Computed values

a Si dangling bond (backed by three O) near the interface of SiO2 on the polar faces of 4H-SiC, 4.6 Å into the amorphous SiO2 from interface 1, the Si face, (0001), of 4H-SiC against SiO2, total charge 0, reaction: Si-F + H2O → Si-OH + HF; RPBE (remark: one path at one site in one model; a higher saddle may be missing; not checked against measurements); transition state (TS) energy with the non-interacting neutral passivated defect and H2O gas molecule as the reference: 1.82 eV
Si4O5N2/Si(001), Si dangling bond (backed by three Si, a model of the Pb1 centre) near the interface, 1.0 Å into the Si from interface 2, total charge 0, reaction: among the atoms of Si-F + H2O, a step that breaks Si-F and Si-O and forms Si-O and Si-F; r2SCAN+rVV10 (remark: one path at one site in one model; a more direct path may be much lower; not checked against measurements); transition state (TS) energy with the non-interacting neutral passivated defect and H2O gas molecule as the reference: 1.92 eV